Calculated properties

Ge(111), with one H on each top Ge atom, after adsorbing 4.8 H per nm², removal of one surface atom as GeH2(g), 1.25 nm² cell; rev-vdW-DF2//r²SCAN+rVV10 (remark: not checked against measurements; a rebuilt layer, which a real surface needn't reach; an upper bound); removal energy at the easiest site found, with any ligands taken from the surface 2.11 eV
Ag(100) + 6.0 O/nm² (adsorbed on the bare surface), removal of one surface atom as AgO(g), periodic surface cell, 1.33 nm² in area; RPBE//r²SCAN+rVV10 (remark: not checked against measurements; an upper bound); removal energy at the easiest site found, with any ligands taken from the surface 2.55 eV
a-Si₃N₄ with F and NH in a rearranged structure, after HF adsorption at 5.2 per nm², removal of one surface atom as NH3(g), periodic surface cell, 1.16 nm² in area; r²SCAN+rVV10 (remark: not checked against measurements; a rebuilt layer, which a real surface needn't reach; an upper bound; one patch of a glass that a learned potential made); removal energy at the easiest site found, with any ligands taken from the surface 1.28 eV
Rh(111) + 1.3 Br/nm² (adsorbed on the bare surface), removal of one surface atom as Rh(g), periodic surface cell, 0.75 nm² in area; rev-vdW-DF2//r²SCAN+rVV10 (remark: not checked against measurements; an upper bound; its electronic state is in doubt; r2SCAN+rVV10's magnetism here may be an artefact); removal energy at the easiest site found, with any ligands taken from the surface 7.32 eV
Br-adsorbed GaAs(110) (θ = 4.4 Br/nm², initially adsorbate-free surface), removal of one surface atom as AsBr3(g), periodic surface cell, 1.35 nm² in area; HSE06//r²SCAN+rVV10 (remark: not checked against measurements; a rebuilt layer, which a real surface needn't reach; an upper bound); removal energy at the easiest site found, with any ligands taken from the surface 5.88 eV
initially bare AlN(10-10), after adsorbing 13.0 F per nm², removal of one surface atom as AlF3(g), 0.93 nm² cell; RPBE//r²SCAN+rVV10 (remark: not checked against measurements; a rebuilt layer, which a real surface needn't reach; an upper bound; not fully relaxed); removal energy at the easiest site found, with any ligands taken from the surface 2.41 eV
initially bare m-WO₃(001) after adsorption of 5.5 HCl/nm², removal of one surface atom as WO2Cl2(g), periodic surface cell, 1.08 nm² in area; HSE06//r²SCAN+rVV10 (remark: not checked against measurements; an upper bound); removal energy at the easiest site found, with any ligands taken from the surface 2.67 eV
Si(110)-H surface (one H on each top Si atom) at an adsorbed HF coverage of 1.6 per nm², removal of one surface atom as SiF2(g), periodic surface cell, 1.25 nm² in area; r²SCAN+rVV10 (remark: not checked against measurements; a rebuilt layer, which a real surface needn't reach; an upper bound); removal energy at the easiest site found, with any ligands taken from the surface 1.83 eV
initially bare 4H-SiC(11-20), after adsorbing 7.5 Br per nm², removal of one surface atom as SiBr4(g), 1.07 nm² cell; RPBE//r²SCAN+rVV10 (remark: not checked against measurements; an upper bound); removal energy at the easiest site found, with any ligands taken from the surface 0.16 eV
SrO-terminated, hydroxylated and reconstructed tetragonal SrTiO₃(001) surface with two-Sr-bridging OH and lattice OH, after exchanging 5.0 OH per nm² for Cl, removal of one surface atom as SrCl2(g), periodic surface cell, 1.21 nm² in area; r²SCAN+rVV10 (remark: not checked against measurements; a rebuilt layer, which a real surface needn't reach; an upper bound); removal energy at the easiest site found, with any ligands taken from the surface 3.95 eV
O/Si₀.₅Ge₀.₅(100)-p(2×2) (buckled dimers) at 13.1 O nm⁻², from the clean surface, removal of one surface atom as Si(g), periodic surface cell, 1.23 nm² in area; r²SCAN+rVV10 (remark: not checked against measurements; a rebuilt layer, which a real surface needn't reach; an upper bound; one random arrangement of the alloy); removal energy at the easiest site found, with any ligands taken from the surface 6.82 eV
reconstructed C54 TiSi₂(001) slab with 5.1 N per nm² adsorbed, removal of one surface atom as Ti(g), periodic surface cell, 1.57 nm² in area; r²SCAN+rVV10 (remark: not checked against measurements; a rebuilt layer, which a real surface needn't reach; an upper bound); removal energy at the easiest site found, with any ligands taken from the surface 7.30 eV
adsorbate-free HfN(100), removal of one surface atom as Hf(g), periodic surface cell, 0.81 nm² in area; r²SCAN+rVV10 (remark: not checked against measurements; an upper bound); removal energy at the easiest site found, with any ligands taken from the surface 8.68 eV
diamond(111), with one H on each top C atom, after replacing 4.6 H per nm² by F, removal of one surface atom as CF4(g), 0.88 nm² cell; r²SCAN+rVV10 (remark: not checked against measurements; an upper bound; its electronic state is in doubt); removal energy at the easiest site found, with any ligands taken from the surface 10.36 eV
formerly bare NbN(100) after exchanging 5.2 N per nm² for F at 3 F per N, removal of one surface atom as NbF5(g), periodic surface cell, 0.78 nm² in area; RPBE//r²SCAN+rVV10 (remark: not checked against measurements; a rebuilt layer, which a real surface needn't reach; an upper bound; the slab may be too thin); removal energy at the easiest site found, with any ligands taken from the surface 1.85 eV